At the LDA level, P21/c HfO₂ with 3.12% of the cations replaced by Mg, charge-balanced by O vacancies at 1.56% site concentration (polar-phase (001) in-plane lattice, ε∥ = +1%, this phase in its lowest-energy epitaxial orientation, single quasirandom Hf₃₁MgO₆₃ supercell) (remark: not checked against measurements) shows a min(apc, bpc, cpc) of 5.025 angstrom, an intermediate axis length of the pseudocubic unit cell of 5.174 angstrom and a length of the longest pseudocubic cell edge of 5.226 angstrom.
According to r²SCAN, an O atom (bonded to 2 In and 1 Zn; 2.97 Å from the defect) at interstitial H (charge -1; as H on metal; nearest metals In at 1.9 Å, In at 2.1 Å, In at 3.6 Å, In at 3.7 Å and In at 3.8 Å) in In-Zn-O in the amorphous phase (In:Zn at. ratio 2:1) (remark: not checked against measurements; a learned potential made the glass; usually not the lowest form at this charge; without the cell's charged background, about 0.2 eV higher per unit of positive charge; with the core hole its sign may differ) has an initial-state contribution to the O 1s binding energy shift from the average over O atoms in the defect-free film of -0.02 eV and an initial-state ΔBE(O 1s) vs. the same atom without the defect of -0.13 eV.
According to r²SCAN, an O atom (bonded to 2 Ga and 1 Zn; 3.63 Å from the defect) at an O vacancy (charge +2; the missing O was bonded to 2 Ga and 2 Zn; nearest metals Ga at 2.1 Å, Zn at 2.4 Å, Zn at 2.8 Å, Ga at 3.0 Å and Zn at 3.4 Å) in amorphous Ga-Zn oxide (Ga:Zn = 1:2) (remark: not checked against measurements; a learned potential made the glass; includes a lasting rearrangement of the glass; without the cell's charged background, about 0.2 eV higher per unit of positive charge; with the core hole its sign may differ) has an initial-state contribution to the O 1s binding energy shift from the average over O atoms in the defect-free film of -0.16 eV and an initial-state ΔBE(O 1s) vs. the same atom without the defect of -0.62 eV.
At the r²SCAN level, the point defect Sb_Ga in α-Ga₂O₃ (charge-neutral) shows an on-site force constant of Sb along the softest direction of 14.3 eV/Å², an on-site IFC of Sb (intermediate axis) of 18.2 eV/Å² and a largest eigenvalue of the on-site force-constant matrix of Sb of 18.2 eV/Å².
At the r2SCAN-D4//ωB97X-D3(BJ) level, gaseous NbI (name: niobium monoiodide) (remark: not checked against measurements; a ground state's spin is unsure; probably a little low, as the bonds to iodine come out too short) shows a vertical photodetachment energy of the anion of 1.43 eV.
At the r2SCAN-D4//ωB97X-D3(BJ) level, gaseous pyrrolidine (remark: this method's mean absolute error is over its lab check's limit) shows a vertical ionisation energy (VIE) of 8.69 eV.
According to r2SCAN ΔSCF, the metal atom (of those within 4 Å) whose 1s level changes most at interstitial H (charge +1) in In-Ga-O in the amorphous phase (In:Ga at. ratio 3:1) (remark: not checked against measurements; a learned potential made the glass; without the cell's charged background, about 0.2 eV higher per unit of positive charge; some sites include a lasting rearrangement of the glass) has an In 3d ⟨ΔEb⟩ over 12 In sites (zero at the mean In binding energy of the film without defects) of 0.15 eV, an In 3d BE shift vs. the defect-free film's In mean (lowest of 12 In sites) of -0.44 eV, a XPS binding-energy shift of In 3d from the indium average in the defect-free film (highest value among 12 sites where the probed atom is In) of 0.68 eV, a mean In 3d binding energy of the 4 sites bound to 5 O minus that of all In atoms in the defect-free film of 0.27 eV and a mean In 3d binding energy of the 7 sites bound to 6 O minus that of all In atoms in the defect-free film of 0.11 eV.
At the CCSD(T)//ωB97X-D3(BJ) level, gaseous CrO (name: chromium monoxide) (remark: not checked against measurements; spin-contaminated) shows a vertical ionisation energy (VIE) of 8.14 eV and a vertical electron affinity (VEA) of 1.20 eV.
According to r²SCAN, Al in Fm-3m (under a constant hydrostatic pressure of 4 GPa, in tension along [100], other stresses relaxed, stress and strain counted from the hydrostatic state) (remark: past the first instability in r2SCAN) has a volume strain εV in tension at ε = 20% of 11.2 %, a volume strain εV in tension at ε = 22.5% of 13.0 %, a volume strain εV in tension at ε = 25% of 14.9 %, a volume strain εV in tension at ε = 27.5% of 16.8 %, a volume strain εV in tension at ε = 30% of 18.6 % and a volume strain εV in tension at ε = 32.5% of 20.5 %.
At the HSE06 on r2SCAN geometries level, a Zn atom (bonded to 5 O at 1.94 to 2.32 Å) in a-In–Ga–Zn–O with cation ratio In:Ga:Zn = 3:1:1 (no defects, quench #3) (remark: such values missed their lab check; a learned potential made the glass) shows a ⁶⁷Zn quadrupole coupling constant (C_Q) of -11.2 MHz.
According to HSE, the point defect Inᵢ in o-HfO₂ in Pca2₁, orthorhombic (in the energetically most favorable arrangement on its migration route) (remark: depends on the cell's size; not checked against measurements) has a relaxation volume in charge state +3 with the Fermi level at the valence band maximum of 27.5 Å^3 and a relaxation volume ΔV_rel of the +3 charge state, Fermi energy at the conduction band edge of 31.7 Å^3.
According to PBE0-D3(BJ)/SMD//B3LYP-D4, the SiF₃-NH₂ + H₃O⁺ acid hydrolysis reaction in water (Si–N cleavage, silicon nitride cluster model) (with 3 extra explicit water molecules and 1 M etchant, via an associative route other than the lowest route identified) (remark: this method missed its lab check; rough, as a constrained structure stands in for a saddle; a structure keeps a stray imaginary mode; probably too high, as the hydronium must stay beside the bond; ωB97M-V's Si-N barriers are far below those from measured etch rates) has an activation free energy at 25 °C (largest rise from the reactants or any earlier minimum) of 54.5 kJ/mol.